Calculated properties

TASK on r2SCAN geometries run on GaAlAs2 (P-4m2) with Si on 6.25% of the As sites (1.4×10²¹ cm⁻³), ordered alloy, periodic array of neutral dopants, at the undoped r2SCAN lattice, no spin-orbit coupling (remark: not checked against measurements) finished: Ω_cell × rms hole–dopant matrix element Mkk′ for k and k′ 0.78 Å⁻¹ apart at 0.23 eV from the band edge = 110 eV Å³
HSE06 run on MgO (magnesium oxide) (space group Fm3̄m, cubic), complex formed by a B substitutional on Mg and a F substitutional on O, charge -1, spin 1/2, about Cs symmetry, nucleus: O with 5 Mg at 1.95 to 2.05 Å, 2.82 Å from the atom with the most spin finished: ¹⁷O isotropic hyperfine coupling constant = -49.0 MHz, uniaxial hyperfine constant b of the oxygen-17 nucleus (A∥ = a + 2b) = -5.53 MHz, ¹⁷O nuclear quadrupole coupling e²Qq/h = 1.89 MHz, η = 0.04, Voronoi atomic spin population ρ = 0.050 electrons, Ns↑ − Ns↓ in the atom's PAW sphere = 0.005 electrons
r2SCAN molecular dynamics run on NH₂- and NH-bearing amorphous Si₃N₄ in reconstructed form, with HCl added at 0.9 per nm², recoil ejection of Cl from the surface, kick along the outward normal to the Cl atom, which has 1 Cl-Si bond to the surface and lies 0.42 Å below the highest atom, 1.16 nm² cell at 0 K, one trajectory after a recoil of 6.127 eV (remark: the fragment may still share charge with the slab where its flight was stopped; a learned potential made the glass) finished: site-projected magnetic moment of the Cl (atomic spheres) at 10.3 fs = 0.00 μB, site-projected magnetic moment of the Cl (atomic spheres) at 19.3 fs = 0.00 μB, site-projected magnetic moment of the Cl (atomic spheres) at 31.3 fs = 0.00 μB, site-projected magnetic moment of the Cl (atomic spheres) at 44.8 fs = 0.00 μB, site-projected magnetic moment of the Cl (atomic spheres) at 59.8 fs = 0.25 μB
PBEsol run on hydroxylated α-cristobalite SiO₂(101) (single silanols, 4.9 OH/nm²), band of the bend of SeH bonded to Hf (mixed with the torsion of OH bonded to Si; one mode per cell) at the reacting site after the step O-HfCl3* + H2Se → O-HfCl2(SeH)* + HCl (earlier: HfCl4 binds at O-H and loses Cl as HCl), 1.6 nm² cell (remark: such values missed their lab check in r2SCAN+rVV10; the product may have lower forms; less sure, as it couples to atoms that were held) finished: harmonic vibrational frequency = 534 cm-1
ωB97M-V/SMD//B3LYP-D4 run on the second transition state in the aqueous cleavage of the Si-C bond of SiF3-CH2OH (a cluster model of a low-k film, as made or after a plasma) by HF2⁻, 3 further explicit waters, etchant at 1 mol/L, associative path; at this point: Si-F forms and H transfer finished: Si-C WBO (bond to leaving group) = 0.72, IAO-derived charge of the silicon center = 1.91 e, net atomic charge of the leaving C from IAO population analysis = -0.47 e, Wiberg bond index of the forming Si–F bond = 0.15
RPBE//rev-vdW-DF2 run on surface reaction Si₂Cl₆(ads) → SiCl₂SiCl₃(ads) + Cl(ads) on Co/Si-terminated CoSi(100) initially covered with CO at 3.4 per nm², 1.17 nm² cell finished: ΔEa,app (covered − clean), with gas-phase reference states = 0.95 eV
HSE06 ΔSCF run on SiO₂/Si(001), O atom (bonded to 2 Si at 1.62 Å with an angle of 131°; 3.7 Å from the defect's centre; 2.9 Å into the amorphous SiO2 from the interface) at a Si dangling bond (backed by three Si, a model of the Pb1 centre) with added F (charge 0; at the interface) in a stack (remark: atoms' shifts narrowly missed their lab check; one small model of the interface) finished: O 1s core-level shift with respect to the mean binding energy in the interior of a-SiO₂ without the defect = -0.29 eV
HSE06 run on w-AlN, complex formed by a B substitutional on Al and an Y substitutional on Al, in its lowest form at each charge (remark: not checked against measurements) finished: formation energy relative to the unstrained crystal at -1.5% hydrostatic volume strain, defect charge 0 = 110 meV, formation energy relative to the unstrained crystal at +1.5% hydrostatic volume strain, defect charge 0 = -112 meV, ΔE_form (+2% biaxial strain, (001) plane, q = 0) = -534 meV, change in defect formation energy at -1% strain under uniaxial stress along [100] for charge state 0, most favorable orientation = -13 meV, change in defect formation energy at +1% strain under uniaxial stress along [100] for charge state 0, most favorable orientation = -143 meV
r2SCAN-D4//ωB97X-D3(BJ) run on reactant complex of the gas-phase protolysis Ir(acac)3 + CH3OH → Ir(CH3O)(acac)2 + Hacac, singlet; Hacac: acetylacetone (enol), acac: acetylacetonate (remark: not checked against measurements) finished: relative enthalpy at 298 K (vs. separated reactants) = -35.8 kJ/mol
r2SCAN+rVV10 run on one Pb atom on free-standing monolayer 1H-WS2 with two neighbouring S vacancies in the upper face, where it lands from below (remark: this method missed its lab check) finished: out-of-plane position relative to the sheet center plane = -3.83 Å
r2SCAN run on rutile GeO₂, N substitutional on O, net spin 1 μB at charge +4 and 0 μB at charge +3, in a metastable form at charge +3 (remark: it has rearranged away from the named sites; the same atoms are lower as another defect; one charge is never the lowest (negative U); one charge would lose its carrier to a band; such values missed their lab check) finished: 1D effective phonon energy ħΩ, charge +4, +4/+3 CCD = 39 meV, reorganisation energy λ for q = +3, starting at the q = +4 equilibrium geometry = 1.70 eV, Huang–Rhys factor S for relaxation in charge state +3 from the geometry of charge state +4 = 32, 1D effective phonon energy ħΩ, charge +3, +4/+3 CCD = 48 meV, emission FWHM at 0 K for electron capture in charge state +4 = 0.69 eV
HSE06 on r2SCAN+rVV10 geometries run on polar orthorhombic (Pca21) ZrO2 with Ho on 12.5% of the cation sites and compensating vacancies on 3.12% of the O sites, stress-free, one quasi-random Zr28Ho4O62 cell, uniform polarization reversal through the tetragonal structure (remark: not checked against measurements; a more distorted form of the stress-free polar phase is lower; the reversed state isn't stable) finished: activation energy to reach the tetragonal phase = 7.3 meV per formula unit
harmonic transition-state theory on optB88-vdW//rev-vdW-DF2 run on the reaction CH3CH2OH* + O* → CH3CH2O* + OH* on Mo(110) precovered with 10.7 O per nm², 1.12 nm² cell (remark: the same calculation in rev-vdW-DF2 missed its lab check on clean surfaces' barriers; the layer has a lower arrangement that the search missed; the layer rearranges into a higher form than its reference, and a lower one may exist) finished: 200 °C forward rate constant per site at unit coverages, log10(k/s⁻¹) = 6.7, 300 °C forward rate constant per site at unit coverages, log10(k/s⁻¹) = 7.7, 400 °C forward rate constant per site at unit coverages, log10(k/s⁻¹) = 8.4, log10 of the reverse reaction rate per site in s⁻¹ at unit coverages and 300 °C = 2.3
optB88-vdW//rev-vdW-DF2 run on reaction of adsorbed MoO₂Br₂ with adsorbed SiI₃ to adsorbed MoO₂Br and adsorbed SiBrI₃ on Mo/Si-terminated tetragonal MoSi₂(110) (remark: this method puts whole depositions too far uphill) finished: ΔE_rxn (species adsorbed separately) = 0.69 eV
HSE06 at r2SCAN's lattice run on Cu2O (space group Pn-3m), Cl on O's site next to interstitial H, charge -2, C1 symmetry, local vibrational mode: the 2nd highest of 3, mainly a stretch of Cu-H (remark: the structure may be metastable in r2SCAN) finished: harmonic frequency = 1268 cm-1
rev-vdW-DF2 run on reaction TiCpCl3* → TiCpCl2* + Cl* on Al-terminated Al3Ti(110) precovered with 17.1 H per nm², 1.4 nm² cell (remark: this method missed its lab check on clean surfaces' barriers; the layer rearranges into a higher form than its reference, and a lower one may exist; the search may have missed a lower arrangement of the layer; it binds differently on the clean surface) finished: ΔEa,app (covered − clean), with gas-phase reference states = -0.26 eV
r2SCAN run on amorphous In-Zn oxide (In:Zn = 1:3), O atom (bonded to 1 In and 3 Zn; 3.68 Å from the defect) at interstitial H (charge +1; as a hydroxyl; nearest metals Zn at 2.2 Å, Zn at 2.3 Å, Zn at 2.5 Å, Zn at 2.7 Å and Zn at 2.7 Å) (remark: such values missed their lab check; a learned potential made the glass) finished: NQCC C_Q for ¹⁷O = 3.31 MHz, quadrupole asymmetry parameter η = 0.18
HSE06 on r2SCAN+rVV10 geometries run on B3-type AlN with cation-site occupancies of 16.7% Ca and 16.7% Sn, stress-free, one quasi-random Al32Ca8Sn8N48 cell (remark: not checked against measurements) finished: ΔEv relative to wurtzite (anion alignment) = -0.19 eV, lowest unoccupied level relative to that of the wurtzite phase, aligned at the anions = 0.00 eV
LAK with a full core hole on r2SCAN geometries run on amorphous In-Ga-Zn oxide (In:Ga:Zn = 5:1:6), O atom (of a hydroxyl; neighbours In at 2.24 Å (which has 6 O), In at 2.25 Å (5 O), Zn at 2.27 Å (5 O); H at 0.970 Å; 0.97 Å from the defect) at interstitial H (charge +1; as a hydroxyl; nearest metals In at 2.6 Å, In at 2.6 Å, Zn at 2.7 Å, Zn at 2.7 Å and In at 3.0 Å) (remark: such values missed their lab check; a learned potential made the glass) finished: O K-edge absorption onset shift relative to the same atom without the defect = 1.98 eV, O K-edge XAS centroid shift vs. the same atom in the defect-free structure = 0.81 eV
ωB97M-V/SMD//B3LYP-D4 run on Ta-O bond breaking by NH₃(aq) in Ta₂O₅ modeled as a TaO(OH)₂-OTaO(OH)₂ cluster, 3 further explicit waters, etchant at 1 mol/L, a path on which the metal first binds the new group (remark: this method missed its lab check; the metal has fewer neighbors than in many solids, so may react far more easily than its film; the metal may hold too few waters; ωB97M-V's barriers on metals are below measured ones; forms with a further bridge, which can be much lower, were left out) finished: gas-phase electronic contribution to the activation free energy at 25 °C = 118.1 kJ/mol, implicit solvation term in ΔG‡ (25 °C) = -56.4 kJ/mol, ΔZPE‡ at 25 °C = 3.9 kJ/mol, thermal enthalpy correction to ΔG‡ (excluding ZPE) at 25 °C = -3.8 kJ/mol
r2SCAN+rVV10 run on clean Cu(111), band of the symmetric Cu-C stretch of C bonded to three Cu and O (mixed with the motion of the slab's own bonds; skeletal bend at Cu bonded to C and 9 Cu; one mode per cell) at the reacting site after the step Mo(CO)6 → Mo(CO)5* + CO*, 0.9 nm² cell (remark: not checked against measurements; the product may have lower forms) finished: surface-normal component of the infrared intensity per cell = 0.1 km/mol
r2SCAN run on amorphous In-Ga-Zn oxide (In:Ga:Zn = 1:4:1), Ga atom (bonded to 4 O; 3.62 Å from the defect) at an O vacancy (charge +2; the missing O was bonded to 2 Ga and 1 Zn; nearest metals Ga at 2.3 Å, Zn at 2.4 Å, Ga at 2.6 Å, Ga at 3.5 Å and Ga at 3.6 Å) (remark: such values missed their lab check; a learned potential made the glass) finished: ⁷¹Ga quadrupole coupling constant (C_Q) = 6.9 MHz, quadrupole asymmetry parameter η = 0.85
HSE06 on r2SCAN geometries run on amorphous multicomponent oxide with In, Ga and Zn cations in a mole ratio of 1:1:2, Ga atom (neighbours O at 1.82, 1.83, 1.84 and 1.98 Å; nearest metal Ga at 2.78 Å; 1.79 Å from the defect) at an O vacancy (charge +2; the missing O was bonded to 1 In and 2 Ga; nearest metals Ga at 1.8 Å, In at 2.4 Å, Ga at 2.7 Å, Ga at 3.2 Å and In at 3.6 Å) (remark: such values missed their lab check; a learned potential made the glass) finished: ⁷¹Ga quadrupole coupling constant (C_Q) = 28.5 MHz, quadrupole asymmetry parameter η = 0.41
r2SCAN run on zinc-blende Si₀.₅Ge₀.₅, complex formed by a C substitutional on Si and a Si-site vacancy, an ordered alloy, charge -1, Cs symmetry, local vibrational mode: the 3rd highest of 3 (remark: the ground state's spin is unsure; a nearby empty level may soften the modes too much; the cell may be too small) finished: harmonic isotopic shift Δν relative to ¹²C on ¹³C labeling of the defect's C atom = -18.0 cm-1